RbGeH3 (#11) by DD-RSH-CAM → theoretical band gap 4.3 eV
KRbSn2S3 (#166) by r²SCAN0 → theoretical band gap 1.9 eV
SrCu3, (11-20) film, ~10 Å thick, outermost Cu replaced by Au by HSE06 → theoretical band gap 0.0 eV
TiVC2, (11-20) film, ~7 Å thick, indexed on the ordered crystal's axes, outermost V replaced by W by HSE06 → theoretical band gap 0.0 eV
ScU3Co6Ge2 (#156) by WC → theoretical band gap 0.0 eV
Au4SiGeO6 (P1) by evGW0@PBEsol → theoretical band gap 2.1 eV
Sb2SnTe5 (P1) by HSE06+D3 → theoretical band gap 1.1 eV
KHI2 (#140) by GW (G0W0@PBE) → theoretical band gap 5.5 eV